First-principles data

[PET-OMat-S+D3(BJ) (machine-learned potential)] AlSc₄YN₆ [C2/m] (remark: without LO-TO splitting): highest optical phonon frequency at Γ = 653 1/cm
[r2SCAN+D3(BJ)-ATM] BaO [P6₃/mmc], (10-10) surface, t_film = 15.6 Å: surface energy = 0.58 J/m2
[HSE06] TaCo2B4 [Immm], (010) surface, 7.8 Å film: N(E) within ~0.2 eV of EF = 0.243 states/eV per atom
[HSEsol] Pb2SnS3 [Pmmn], (001) surface, 11.8 Å film: calculated lowest direct band-gap energy E_dir = 1.390 eV
[PET-OMat-S (machine-learned potential)] Cd₅SSeTe₃ [Cm]: E_f = -0.51 eV per atom
[rVV10] CaOBr [C2/m], freestanding sheet, number of layers: 3: CBM depth below vacuum = 5.05 eV
[HSE06] AlIn₂N₂As [Imm2], (100) surface, t_film = 9.2 Å: calculated electronic band gap = 1.30 eV
[OFR2] AuZr₂Ge₂ [P4/mbm], Ti_{Zr}, substitution level 1/12: N(E) within ~0.4 eV of EF = 0.442 states/eV per atom
[HSE06] zircon-type VLuO₄ [I4₁/amd], P_{O}, substitution level 1/24: cell parameter a = 7.128 Å, unit-cell parameter c = 6.262 Å, mean distance between the dopant and the closest atom = 2.105 Å, ΔV_atom/V_atom = 3.494 %
[PBEsol] CuPt₇Ca₂P₃ [I-4m2], neutral Cuᵢ, 26-atom cell, chemical potentials of the pure elements: energy of formation = 0.44 eV
[HSE06] Nb₆Mg₃O₁₁ [P-3m1], Sr_{Mg} (4-fold site), substitution level 1/6 (remark: doubtful: it includes the strain energy of another functional's geometry): ΔE_sub = 0.63 eV
[vdW-DF] Sc₂Se₃ [R-3m], freestanding sheet, number of layers: 2: CBM depth below vacuum = 4.82 eV
[PBEsol] RuW₄Ta₅ [P4/mmm], (110) surface, t_film = 9.0 Å: N(E) within ~0.2 eV of EF = 0.787 states/eV per atom
[mBEEF] In₃Pd₂ [P-3m1]: N(E) within ~0.4 eV of EF = 0.254 states/eV per atom
[r2SCAN] AlIn₃Sc₂N₆ [P2/m], Pb_{In} (site 1 of 2), substitution level 1/6: cell parameter a = 5.597 Å, lattice constant b = 3.224 Å, unit-cell parameter c = 7.891 Å, average bond length at the dopant site (6 nearest neighbors) = 2.418 Å, ΔV_atom/V_atom = 2.503 %
[r2SCAN] Al₆AsSb₅ [Pmm2], Sn_{Al} (site 2 of 4), substitution level 1/24: cell parameter a = 4.310 Å, lattice constant b = 13.08 Å, unit-cell parameter c = 6.081 Å, average bond length at the dopant site (4 nearest neighbors) = 2.857 Å, ΔV_atom/V_atom = 1.034 %
[HLE17] Ag₂B₂SSe₃ [C2]: me* = 0.21 m0
[r2SCAN] Rb3AlF6 [I4/m], neutral Cu interstitial, 30-atom cell (remark: doubtful): net magnetic moment of the simulation cell (spin only) = 0.996 μB, maximum local spin moment = 0.363 μB
[PET-OMat-S (machine-learned potential)] MoMnInScO₆ [R3]: elastic constant C44 = 43.78 GPa, highest Gamma-point phonon wavenumber of the calculated cell = 596.8 1/cm, ΔE_mix vs. R3 Sc₂MnMoO₆ and R3 In₂MnMoO₆ = 6.885 meV per atom, ν (Hill average) = 0.365, longitudinal sound velocity vl (polycrystalline) = 6.255 km s⁻¹, transverse wave speed cT in a polycrystalline solid = 2.884 km s⁻¹
[vdW-DF-cx] hexagonal delafossite CuScO₂, Ir_{Cu}, substitution level 1/8: calculated largest gap near EF = 1.390 eV, calculated energy of the lowest unoccupied state relative to the highest occupied state = 0.000 eV; vs experimental value: undoped CuScO2 (phase not stated): optical gap = 3.3 eV
[r2SCAN+SOC] WTi5C4Si2 [P3m1], Bi substituting for Si (next to 6 Ti), 1 in 8: N(E) within ~0.4 eV of EF = 0.305 states/eV per atom
[HSE06] Ti₃Se₄ [P6₃/m], Y_{Ti}, substitution level 1/12 (remark: doubtful: it includes the strain energy of another functional's geometry): ΔE_sub = -0.63 eV
[r2SCAN+D3(BJ)-ATM] AgSrBa₂ [R3m]: E_f = -0.04 eV per atom
[PBEsol+DMFT] CuSiO3 [Pmma], C substituting for O (2-fold site), 1 in 24 (remark: not the ground state): largest local d moment surviving at long times in the paramagnet = 0.861 μB, largest instantaneous d-shell magnetic moment = 0.991 μB